Relaxed structures from a DFT study of Al substituting for Cu at the coincidence interface of Al-terminated θ-CuAl2(001) with Ta-terminated WC-type TaN(0001)

They can include metastable forms and reference structures, such as a clean host or a free molecule. Learned potentials proposed many of the starting structures, and made any amorphous part.

A periodic cell (Al63Cu30N45Ta60), relaxed in r2SCAN with the first 48 atoms held:
198
Lattice="6.0007 6.0007 0 -12.0015 6.0007 0 -0.9272 -0.064 23.9931" pbc="T T T"
Cu -1.676 2.666 0.045
Cu 0.016 4.354 0.049
Al -8.408 5.082 0.227
Al -3.831 6.52 0.214
Al -1 6.489 0.239
Al 1.745 6.916 0.224
Al -7.107 9.763 0.186
Al -3.812 3.678 0.258
Al -6.543 7.135 0.324
Al -4.467 9.224 0.326
Al 0.644 2.031 0.43
Al 2.367 4.183 0.426
Al 4.484 6.301 0.42
Al -0.233 8.9 1.346
N -9.531 5.256 20.32
N -7.523 7.259 20.347
N -5.535 9.249 20.348
N -1.137 2.862 20.418
N -3.934 3.651 20.368
N -6.737 4.447 20.389
N 0.883 4.844 20.41
N -1.928 5.659 20.368
N -12.331 6.046 20.366
N -4.745 6.469 20.356
N 2.879 6.842 20.411
N 0.071 7.654 20.395
N -10.321 8.055 20.365
N -2.721 8.462 20.39
N -8.333 10.058 20.376
Ta -4.314 2.047 21.843
Ta -5.137 4.861 21.806
Ta -7.973 5.676 21.791
Ta -0.339 6.023 21.839
Ta -10.721 6.429 21.774
Ta -3.154 6.846 21.805
Ta -8.712 8.436 21.81
Ta -3.969 9.682 21.793
Ta -6.727 10.421 21.815
Ta -1.525 1.22 21.89
Ta 0.488 3.234 21.888
Ta -2.366 4.076 21.852
Ta 2.478 5.23 21.939
Ta -5.948 7.657 21.87
Ta -1.124 8.832 21.93
Cu -6.841 4.748 23.86
Cu -3.059 8.53 23.858
Cu -11.805 5.641 23.961
Cu -9.945 7.494 23.956
Cu -8.213 8.457 1.935
Cu -5.777 10.903 1.927
Cu -2.855 2.027 1.957
Cu 0.61 5.518 2.006
Cu -5.342 5.34 2.05
Cu -2.596 8.096 2.094
Al -1.36 4.014 2.445
Al -9.676 6.366 2.51
Al -0.568 1.222 2.988
Al 1.465 3.245 3.04
Al -4.587 3.206 3.338
Al -7.721 4.411 3.255
Al -3.275 6.053 3.306
Al -6.434 7.286 3.261
Al -4.498 9.233 3.272
Al -7.695 10.394 3.257
Al 2.479 6.203 3.384
Al -0.519 7.276 3.419
Cu -8.569 8.138 4.247
Cu -5.482 11.322 4.248
Cu -2.485 2.304 4.313
Cu 0.422 5.215 4.41
Cu -5.546 5.273 4.416
Cu -2.538 8.236 4.497
Al -3.433 4.33 5.43
Al -10.575 7.292 5.446
Al -6.55 9.268 5.359
Al -0.434 3.203 5.535
Al 2.51 4.261 5.525
Al 4.431 6.273 5.525
Al -6.504 3.207 5.582
Al -7.626 6.092 5.605
Al 1.416 7.287 5.638
Al -4.611 7.36 5.576
Al -1.571 6.198 5.746
Al -3.555 10.229 5.719
Cu -8.494 8.187 6.641
Cu -2.503 2.367 6.703
Cu -5.579 11.337 6.656
Cu -5.407 5.231 6.78
Cu 0.525 5.237 6.893
Cu -2.507 8.274 6.965
Cu -5.333 8.985 7.429
Al 1.497 3.016 7.774
Al -7.662 10.261 7.834
Al -5.03 2.733 7.986
Al -7.407 4.308 7.975
Al -3.154 4.742 7.993
Al -9.527 6.192 7.957
Al 2.505 6.246 8.016
Al -0.595 1.146 8.102
Al -6.739 7.042 8.141
Al -1.03 6.763 8.377
Al -0.757 3.964 8.532
Al -4.039 7.212 8.514
Cu -3.53 9.701 8.927
Cu -2.679 2.4 9.004
Cu -5.577 11.011 9.001
Cu -5.318 5.041 9.148
Cu -8.634 8.287 9.096
Al 1.643 2.062 10.812
Al -3.935 3.632 10.807
Al -6.904 4.407 10.835
Al 0.793 4.829 10.819
Al -9.611 5.303 10.838
Al -1.907 5.658 10.819
Al 2.793 6.867 10.821
Al 0.01 7.648 10.817
Al -5.48 9.252 10.796
Al -8.318 10.066 10.775
Al -0.37 0.14 10.915
Al -1.186 2.84 10.897
Al -4.747 6.501 10.949
Al -7.484 7.183 10.863
Al -2.73 8.373 10.866
Ta -1.544 1.242 13.139
Ta -4.346 2.044 13.109
Ta 0.474 3.236 13.117
Ta -2.33 4.053 13.114
Ta -5.134 4.839 13.14
Ta 2.47 5.239 13.101
Ta -7.93 5.644 13.104
Ta -0.326 6.04 13.136
Ta -10.722 6.443 13.126
Ta -3.124 6.837 13.146
Ta -5.935 7.659 13.113
Ta -8.727 8.451 13.139
Ta -1.131 8.838 13.124
Ta -3.924 9.642 13.144
Ta -6.726 10.443 13.118
N -1.141 2.856 14.594
N -3.94 3.652 14.589
N -6.742 4.451 14.59
N 0.87 4.848 14.586
N -9.536 5.257 14.588
N -1.932 5.655 14.6
N -12.34 6.055 14.589
N -4.741 6.455 14.594
N 2.854 6.851 14.591
N -7.536 7.256 14.585
N 0.06 7.652 14.596
N -10.338 8.061 14.591
N -2.732 8.451 14.598
N -5.539 9.261 14.59
N -8.343 10.06 14.586
Ta -1.535 1.251 16.037
Ta -4.333 2.048 16.034
Ta 0.466 3.251 16.035
Ta -2.332 4.048 16.034
Ta -5.132 4.847 16.029
Ta 2.467 5.251 16.033
Ta -7.932 5.65 16.021
Ta -0.33 6.048 16.038
Ta -10.735 6.454 16.024
Ta -3.13 6.848 16.035
Ta -5.932 7.65 16.024
Ta -8.733 8.453 16.025
Ta -1.13 8.847 16.036
Ta -3.931 9.65 16.025
Ta -6.735 10.454 16.025
N -1.135 2.853 17.495
N -3.933 3.649 17.487
N -6.734 4.448 17.482
N 0.868 4.852 17.497
N -9.534 5.254 17.468
N -1.931 5.651 17.489
N -12.34 6.057 17.479
N -4.735 6.453 17.48
N 2.866 6.852 17.496
N -7.533 7.254 17.472
N 0.068 7.652 17.493
N -10.338 8.059 17.479
N -2.729 8.452 17.484
N -5.535 9.254 17.473
N -8.338 10.059 17.481
Ta -4.33 2.046 18.948
Ta -2.329 4.049 18.944
Ta -5.131 4.848 18.931
Ta -7.928 5.648 18.916
Ta -0.326 6.05 18.949
Ta -10.733 6.454 18.914
Ta -3.128 6.851 18.932
Ta -5.93 7.652 18.924
Ta -8.73 8.454 18.925
Ta -3.927 9.65 18.917
Ta -6.732 10.452 18.926
Ta -1.531 1.252 18.956
Ta 0.469 3.251 18.955
Ta 2.471 5.251 18.958
Ta -1.127 8.85 18.954

A periodic cell (Al63Cu30N45Ta60), relaxed in r2SCAN with the first 48 atoms held:
198
Lattice="6.0007 6.0007 0 -12.0015 6.0007 0 -0.9272 -0.064 23.9931" pbc="T T T"
Cu -1.676 2.666 0.045
Cu 0.016 4.354 0.049
Al -8.408 5.082 0.227
Al -3.831 6.52 0.214
Al -1 6.489 0.239
Al 1.745 6.916 0.224
Al -7.107 9.763 0.186
Al -3.812 3.678 0.258
Al -6.543 7.135 0.324
Al -4.467 9.224 0.326
Al 0.644 2.031 0.43
Al 2.367 4.183 0.426
Al 4.484 6.301 0.42
Al -0.233 8.9 1.346
N -9.531 5.256 20.32
N -7.523 7.259 20.347
N -5.535 9.249 20.348
N -1.137 2.862 20.418
N -3.934 3.651 20.368
N -6.737 4.447 20.389
N 0.883 4.844 20.41
N -1.928 5.659 20.368
N -12.331 6.046 20.366
N -4.745 6.469 20.356
N 2.879 6.842 20.411
N 0.071 7.654 20.395
N -10.321 8.055 20.365
N -2.721 8.462 20.39
N -8.333 10.058 20.376
Ta -4.314 2.047 21.843
Ta -5.137 4.861 21.806
Ta -7.973 5.676 21.791
Ta -0.339 6.023 21.839
Ta -10.721 6.429 21.774
Ta -3.154 6.846 21.805
Ta -8.712 8.436 21.81
Ta -3.969 9.682 21.793
Ta -6.727 10.421 21.815
Ta -1.525 1.22 21.89
Ta 0.488 3.234 21.888
Ta -2.366 4.076 21.852
Ta 2.478 5.23 21.939
Ta -5.948 7.657 21.87
Ta -1.124 8.832 21.93
Cu -6.841 4.748 23.86
Cu -3.059 8.53 23.858
Cu -11.805 5.641 23.961
Cu -9.945 7.494 23.956
Cu -8.213 8.431 1.931
Cu -5.77 10.895 1.938
Cu -2.842 2.015 1.962
Cu 0.586 5.511 1.998
Cu -5.335 5.313 2.054
Cu -2.613 8.055 2.095
Al -1.379 4.005 2.465
Al -9.686 6.327 2.537
Al -0.575 1.194 2.994
Al 1.437 3.207 2.982
Al 4.25 4.406 3.195
Al -6.478 7.221 3.25
Al -4.587 3.181 3.335
Al -7.741 4.361 3.264
Al -3.295 6.001 3.335
Al -4.516 9.206 3.277
Al 2.426 6.205 3.376
Al -0.54 7.259 3.423
Cu -8.627 8.093 4.234
Cu -2.512 2.271 4.332
Cu -5.521 11.285 4.292
Cu 0.36 5.146 4.381
Cu -5.571 5.228 4.418
Cu -2.581 8.194 4.505
Al -6.58 9.219 5.223
Al 2.43 4.165 5.42
Al -3.503 4.253 5.498
Al 4.394 6.216 5.48
Al -10.587 7.223 5.521
Al -0.483 3.132 5.605
Al -6.557 3.175 5.582
Al -7.666 6.046 5.606
Al 1.343 7.212 5.638
Al -4.651 7.312 5.571
Al -1.622 6.136 5.736
Al -3.567 10.197 5.758
Cu -2.566 2.242 6.721
Cu -8.455 8.17 6.65
Cu -5.657 11.225 6.739
Cu 0.453 5.143 6.836
Cu -5.495 5.194 6.791
Cu -2.549 8.168 6.974
Al 3.876 4.55 7.687
Al -5.98 8.888 7.689
Al -4.914 2.852 7.815
Al 1.446 3.011 7.831
Al -2.905 4.743 8.019
Al -0.637 1.203 8.128
Al -7.463 4.025 8.128
Al -9.708 6.215 8.075
Al 2.027 6.362 8.311
Al -6.944 6.609 8.302
Al -0.873 6.72 8.363
Al -4.195 7.094 8.384
Cu -0.662 3.925 8.667
Cu -3.84 9.685 8.777
Cu -2.693 2.422 9.02
Cu -8.515 8.365 9.049
Cu -5.227 4.919 9.146
Cu -6.093 10.88 9.082
Al -3.922 3.624 10.85
Al 0.83 4.877 10.762
Al -9.606 5.252 10.819
Al -1.891 5.662 10.79
Al 0.023 7.636 10.828
Al -10.286 8.097 10.787
Al -2.733 8.44 10.813
Al -5.472 9.221 10.84
Al -8.252 10.134 10.764
Al -0.337 0.255 10.937
Al -1.166 2.906 10.866
Al -6.834 4.444 10.873
Al -4.736 6.495 10.919
Al 2.806 6.916 10.868
Al -7.51 7.221 10.908
Ta -1.534 1.266 13.144
Ta -4.347 2.054 13.123
Ta 0.49 3.251 13.104
Ta -2.327 4.065 13.117
Ta -5.127 4.851 13.147
Ta 2.483 5.255 13.091
Ta -7.925 5.651 13.106
Ta -0.32 6.043 13.126
Ta -10.7 6.462 13.116
Ta -3.115 6.851 13.126
Ta -5.921 7.66 13.118
Ta -8.71 8.467 13.138
Ta -1.13 8.846 13.126
Ta -3.915 9.653 13.141
Ta -6.709 10.463 13.129
N -1.131 2.87 14.592
N -3.936 3.66 14.594
N -6.736 4.458 14.593
N 0.878 4.856 14.58
N -9.531 5.267 14.588
N -1.928 5.666 14.595
N -12.328 6.071 14.587
N -4.73 6.463 14.595
N 2.861 6.861 14.592
N -7.528 7.264 14.587
N 0.061 7.659 14.597
N -10.327 8.073 14.587
N -2.728 8.457 14.595
N -5.531 9.268 14.59
N -8.329 10.073 14.586
Ta -1.528 1.26 16.037
Ta -4.329 2.054 16.036
Ta 0.474 3.259 16.03
Ta -2.327 4.056 16.033
Ta -5.127 4.854 16.032
Ta 2.473 5.259 16.031
Ta -7.926 5.657 16.023
Ta -0.325 6.054 16.035
Ta -10.728 6.462 16.023
Ta -3.126 6.854 16.032
Ta -5.926 7.657 16.026
Ta -8.726 8.461 16.024
Ta -1.126 8.854 16.036
Ta -3.926 9.657 16.025
Ta -6.728 10.463 16.024
N -1.13 2.859 17.494
N -3.93 3.654 17.488
N -6.731 4.453 17.483
N 0.873 4.857 17.494
N -9.53 5.259 17.468
N -1.927 5.656 17.488
N -12.336 6.063 17.478
N -4.731 6.458 17.48
N 2.87 6.857 17.496
N -7.53 7.259 17.472
N 0.071 7.656 17.493
N -10.333 8.065 17.477
N -2.726 8.456 17.483
N -5.531 9.259 17.473
N -8.334 10.064 17.481
Ta -4.328 2.049 18.948
Ta -2.327 4.052 18.944
Ta -5.129 4.851 18.932
Ta -7.926 5.651 18.916
Ta -0.324 6.053 18.948
Ta -10.73 6.457 18.914
Ta -3.125 6.854 18.932
Ta -5.928 7.654 18.925
Ta -8.728 8.457 18.924
Ta -3.925 9.652 18.917
Ta -6.73 10.455 18.926
Ta -1.529 1.255 18.956
Ta 0.471 3.254 18.954
Ta 2.473 5.254 18.957
Ta -1.126 8.852 18.954

A periodic cell (Al62Cu31N45Ta60), relaxed in r2SCAN with the first 48 atoms held:
198
Lattice="6.0007 6.0007 0 -12.0015 6.0007 0 -0.9272 -0.064 23.9931" pbc="T T T"
Cu -1.676 2.666 0.045
Cu 0.016 4.354 0.049
Al -8.408 5.082 0.227
Al -3.831 6.52 0.214
Al -1 6.489 0.239
Al 1.745 6.916 0.224
Al -7.107 9.763 0.186
Al -3.812 3.678 0.258
Al -6.543 7.135 0.324
Al -4.467 9.224 0.326
Al 0.644 2.031 0.43
Al 2.367 4.183 0.426
Al 4.484 6.301 0.42
Al -0.233 8.9 1.346
N -9.531 5.256 20.32
N -7.523 7.259 20.347
N -5.535 9.249 20.348
N -1.137 2.862 20.418
N -3.934 3.651 20.368
N -6.737 4.447 20.389
N 0.883 4.844 20.41
N -1.928 5.659 20.368
N -12.331 6.046 20.366
N -4.745 6.469 20.356
N 2.879 6.842 20.411
N 0.071 7.654 20.395
N -10.321 8.055 20.365
N -2.721 8.462 20.39
N -8.333 10.058 20.376
Ta -4.314 2.047 21.843
Ta -5.137 4.861 21.806
Ta -7.973 5.676 21.791
Ta -0.339 6.023 21.839
Ta -10.721 6.429 21.774
Ta -3.154 6.846 21.805
Ta -8.712 8.436 21.81
Ta -3.969 9.682 21.793
Ta -6.727 10.421 21.815
Ta -1.525 1.22 21.89
Ta 0.488 3.234 21.888
Ta -2.366 4.076 21.852
Ta 2.478 5.23 21.939
Ta -5.948 7.657 21.87
Ta -1.124 8.832 21.93
Cu -6.841 4.748 23.86
Cu -3.059 8.53 23.858
Cu -11.805 5.641 23.961
Cu -9.945 7.494 23.956
Cu -8.217 8.436 1.938
Cu -2.846 2.02 1.968
Cu 0.579 5.523 1.999
Cu -5.77 10.899 1.951
Cu -5.359 5.326 2.062
Cu -2.624 8.082 2.106
Al -1.388 4.016 2.475
Al -9.696 6.339 2.534
Al -0.581 1.192 2.998
Al 1.431 3.219 2.974
Al 4.254 4.405 3.215
Al -4.595 3.194 3.342
Al -7.747 4.381 3.286
Al -3.307 6.019 3.334
Al -6.496 7.231 3.278
Al -4.529 9.213 3.305
Al 2.421 6.209 3.386
Al -0.55 7.274 3.43
Cu -8.646 8.087 4.244
Cu -2.515 2.276 4.341
Cu -5.527 11.288 4.322
Cu -5.58 5.241 4.43
Cu 0.344 5.157 4.384
Cu -2.587 8.207 4.522
Al -6.597 9.242 5.273
Al 2.411 4.177 5.402
Al -3.509 4.271 5.497
Al 4.416 6.229 5.502
Al -0.489 3.143 5.628
Al -6.575 3.206 5.601
Al -10.601 7.209 5.566
Al 1.324 7.238 5.642
Al -4.658 7.338 5.576
Al -7.635 6.079 5.697
Al -1.629 6.16 5.747
Al -3.554 10.213 5.778
Cu -8.502 8.21 6.647
Cu -2.583 2.263 6.729
Cu -5.464 5.245 6.81
Cu 0.455 5.155 6.838
Cu -5.629 11.186 6.811
Cu -2.543 8.192 7.02
Al 3.798 4.597 7.663
Al -4.971 2.875 7.821
Al -6.189 8.798 7.792
Al 1.405 3.006 7.852
Al -2.957 4.776 8.02
Al -7.523 4.184 8.105
Al -9.584 6.229 8.073
Al -0.67 1.186 8.153
Al 1.967 6.405 8.339
Cu -7.016 6.588 8.292
Al -0.902 6.714 8.374
Al -4.297 7.111 8.368
Cu -0.714 3.947 8.646
Cu -3.942 9.7 8.711
Cu -2.727 2.446 9.023
Cu -8.525 8.421 9.044
Cu -6.238 10.831 9.12
Cu -5.247 4.929 9.156
Al 3.74 4.146 10.772
Al 0.834 4.877 10.757
Al -9.606 5.231 10.806
Al -1.887 5.658 10.792
Al -7.473 7.171 10.82
Al 0.027 7.627 10.821
Al -10.278 8.092 10.77
Al -2.742 8.442 10.783
Al -5.472 9.199 10.83
Al -0.335 0.273 10.931
Al -1.164 2.908 10.856
Al -3.938 3.632 10.851
Al -6.832 4.428 10.87
Al -4.714 6.488 10.919
Al 2.812 6.92 10.871
Ta -1.534 1.27 13.143
Ta -4.347 2.054 13.122
Ta 0.492 3.252 13.098
Ta -2.327 4.066 13.114
Ta -5.129 4.85 13.145
Ta 2.484 5.256 13.091
Ta -7.925 5.652 13.094
Ta -0.317 6.042 13.123
Ta -10.696 6.46 13.108
Ta -3.112 6.852 13.122
Ta -5.924 7.658 13.103
Ta -8.703 8.463 13.118
Ta -1.131 8.844 13.122
Ta -3.914 9.651 13.132
Ta -6.703 10.465 13.121
N -1.129 2.871 14.589
N -3.936 3.66 14.592
N -6.736 4.458 14.588
N 0.879 4.856 14.578
N -9.53 5.266 14.581
N -1.927 5.666 14.592
N -12.326 6.071 14.582
N -4.73 6.463 14.588
N 2.863 6.862 14.591
N -7.527 7.262 14.576
N 0.06 7.659 14.595
N -10.323 8.073 14.577
N -2.728 8.456 14.592
N -5.53 9.267 14.582
N -8.326 10.071 14.576
Ta -1.527 1.26 16.035
Ta -4.328 2.054 16.035
Ta 0.475 3.259 16.027
Ta -2.326 4.056 16.031
Ta -5.127 4.854 16.029
Ta 2.475 5.258 16.028
Ta -7.926 5.657 16.017
Ta -0.325 6.054 16.033
Ta -10.727 6.463 16.017
Ta -3.126 6.854 16.029
Ta -5.926 7.657 16.019
Ta -8.725 8.461 16.017
Ta -1.127 8.854 16.033
Ta -3.926 9.657 16.02
Ta -6.727 10.463 16.019
N -1.129 2.859 17.492
N -3.929 3.654 17.487
N -6.731 4.453 17.48
N 0.873 4.856 17.492
N -9.53 5.259 17.464
N -1.927 5.656 17.486
N -12.335 6.063 17.475
N -4.731 6.458 17.477
N 2.871 6.856 17.494
N -7.529 7.259 17.468
N 0.071 7.656 17.492
N -10.332 8.065 17.473
N -2.726 8.457 17.481
N -5.531 9.259 17.469
N -8.333 10.064 17.477
Ta -4.328 2.049 18.948
Ta -2.327 4.052 18.942
Ta -5.129 4.851 18.93
Ta -7.926 5.651 18.914
Ta -0.324 6.052 18.947
Ta -10.73 6.457 18.912
Ta -3.126 6.854 18.93
Ta -5.928 7.654 18.922
Ta -8.728 8.457 18.922
Ta -3.925 9.653 18.915
Ta -6.73 10.455 18.923
Ta -1.528 1.255 18.955
Ta 0.472 3.254 18.953
Ta 2.473 5.253 18.956
Ta -1.126 8.852 18.953

A periodic cell (Al63Cu30N45Ta60), relaxed in r2SCAN with the first 48 atoms held:
198
Lattice="6.0007 6.0007 0 -12.0015 6.0007 0 -0.9272 -0.064 23.9931" pbc="T T T"
Cu -1.676 2.666 0.045
Cu 0.016 4.354 0.049
Al -8.408 5.082 0.227
Al -3.831 6.52 0.214
Al -1 6.489 0.239
Al 1.745 6.916 0.224
Al -7.107 9.763 0.186
Al -3.812 3.678 0.258
Al -6.543 7.135 0.324
Al -4.467 9.224 0.326
Al 0.644 2.031 0.43
Al 2.367 4.183 0.426
Al 4.484 6.301 0.42
Al -0.233 8.9 1.346
N -9.531 5.256 20.32
N -7.523 7.259 20.347
N -5.535 9.249 20.348
N -1.137 2.862 20.418
N -3.934 3.651 20.368
N -6.737 4.447 20.389
N 0.883 4.844 20.41
N -1.928 5.659 20.368
N -12.331 6.046 20.366
N -4.745 6.469 20.356
N 2.879 6.842 20.411
N 0.071 7.654 20.395
N -10.321 8.055 20.365
N -2.721 8.462 20.39
N -8.333 10.058 20.376
Ta -4.314 2.047 21.843
Ta -5.137 4.861 21.806
Ta -7.973 5.676 21.791
Ta -0.339 6.023 21.839
Ta -10.721 6.429 21.774
Ta -3.154 6.846 21.805
Ta -8.712 8.436 21.81
Ta -3.969 9.682 21.793
Ta -6.727 10.421 21.815
Ta -1.525 1.22 21.89
Ta 0.488 3.234 21.888
Ta -2.366 4.076 21.852
Ta 2.478 5.23 21.939
Ta -5.948 7.657 21.87
Ta -1.124 8.832 21.93
Cu -6.841 4.748 23.86
Cu -3.059 8.53 23.858
Cu -11.805 5.641 23.961
Cu -9.945 7.494 23.956
Cu -8.204 8.463 1.941
Cu -5.759 10.887 1.926
Cu -2.838 2.029 1.957
Cu -5.314 5.344 2.047
Cu 0.639 5.503 2.009
Cu -2.559 8.087 2.088
Al -1.325 4.006 2.441
Al -9.654 6.372 2.514
Al -0.543 1.212 2.975
Al 1.49 3.246 3.06
Al -6.386 7.317 3.245
Al -4.539 3.227 3.33
Al -7.667 4.45 3.256
Al -3.225 6.058 3.293
Al -4.437 9.258 3.269
Al -7.668 10.404 3.264
Al 2.51 6.211 3.381
Al -0.464 7.275 3.405
Cu -5.433 11.343 4.242
Cu -2.419 2.322 4.304
Cu -8.517 8.173 4.264
Cu 0.463 5.222 4.42
Cu -5.471 5.305 4.417
Cu -2.461 8.274 4.481
Al -3.348 4.354 5.426
Al -10.54 7.344 5.437
Al -6.499 9.304 5.369
Al -6.388 3.232 5.542
Al 4.5 6.298 5.53
Al -4.534 7.413 5.524
Al -0.401 3.248 5.625
Al 2.555 4.308 5.555
Al -7.543 6.167 5.604
Al 1.472 7.281 5.633
Al -1.504 6.234 5.73
Al -3.47 10.277 5.687
Cu -2.479 2.371 6.698
Cu -8.462 8.261 6.659
Cu -5.493 11.371 6.65
Cu -5.247 5.33 6.782
Cu 0.557 5.266 6.914
Cu -2.391 8.307 6.952
Cu -5.252 8.967 7.422
Al -7.249 4.419 7.835
Al 1.526 3.168 7.874
Al -9.452 6.313 7.913
Al -7.518 10.263 7.905
Al -5.005 2.658 8.013
Al -2.967 4.593 8.042
Al 2.618 6.203 7.96
Al -0.527 1.213 8.09
Al -6.67 7.092 8.198
Al -0.982 6.629 8.41
Al -3.924 7.053 8.423
Cu -0.674 3.887 8.619
Al -3.435 9.657 8.818
Cu -2.655 2.311 9.005
Cu -5.384 11.067 8.987
Cu -8.599 8.328 9.113
Cu -5.232 4.978 9.151
Al 1.641 2.062 10.82
Al -3.928 3.586 10.804
Al 3.651 4.06 10.819
Al -6.932 4.389 10.793
Al 0.765 4.819 10.779
Al -1.942 5.616 10.827
Al 2.776 6.844 10.823
Al -0.005 7.634 10.821
Al -5.557 9.321 10.832
Al -0.377 0.093 10.897
Al -1.176 2.849 10.855
Al -9.645 5.333 10.883
Al -4.774 6.532 10.918
Al -7.497 7.195 10.879
Al -2.736 8.323 10.912
Ta -1.553 1.241 13.128
Ta -4.361 2.039 13.11
Ta 0.461 3.237 13.112
Ta -2.346 4.044 13.113
Ta -5.147 4.835 13.128
Ta 2.451 5.237 13.101
Ta -7.942 5.637 13.103
Ta -0.342 6.032 13.134
Ta -10.742 6.448 13.134
Ta -3.139 6.827 13.146
Ta -5.946 7.653 13.117
Ta -8.744 8.444 13.15
Ta -1.142 8.832 13.126
Ta -3.936 9.638 13.148
Ta -6.746 10.444 13.129
N -1.151 2.851 14.59
N -3.954 3.648 14.585
N -6.75 4.448 14.587
N 0.856 4.846 14.586
N -9.548 5.254 14.589
N -1.941 5.648 14.599
N -12.353 6.055 14.595
N -4.753 6.448 14.592
N 2.845 6.848 14.587
N -7.545 7.251 14.588
N 0.05 7.647 14.596
N -10.35 8.061 14.597
N -2.743 8.447 14.6
N -5.552 9.259 14.592
N -8.358 10.057 14.591
Ta -1.544 1.249 16.035
Ta -4.342 2.045 16.033
Ta 0.458 3.249 16.035
Ta -2.341 4.045 16.032
Ta -5.14 4.844 16.027
Ta 2.458 5.249 16.034
Ta -7.94 5.647 16.022
Ta -0.338 6.045 16.038
Ta -10.744 6.451 16.028
Ta -3.139 6.845 16.035
Ta -5.94 7.647 16.026
Ta -8.742 8.451 16.029
Ta -1.138 8.845 16.036
Ta -3.94 9.648 16.026
Ta -6.744 10.452 16.028
N -1.141 2.851 17.495
N -3.939 3.647 17.486
N -6.739 4.446 17.481
N 0.862 4.85 17.497
N -9.54 5.252 17.469
N -1.937 5.649 17.489
N -12.347 6.056 17.48
N -4.74 6.451 17.479
N 2.86 6.851 17.496
N -7.539 7.252 17.473
N 0.062 7.65 17.493
N -10.344 8.058 17.481
N -2.734 8.45 17.484
N -5.541 9.252 17.474
N -8.345 10.057 17.483
Ta -4.333 2.046 18.948
Ta -2.332 4.048 18.943
Ta -5.134 4.847 18.931
Ta -7.93 5.647 18.916
Ta -0.329 6.049 18.948
Ta -10.736 6.453 18.915
Ta -3.13 6.85 18.932
Ta -5.932 7.65 18.925
Ta -8.733 8.453 18.926
Ta -3.93 9.649 18.918
Ta -6.735 10.451 18.927
Ta -1.534 1.252 18.956
Ta 0.466 3.251 18.956
Ta 2.467 5.25 18.958
Ta -1.13 8.849 18.954
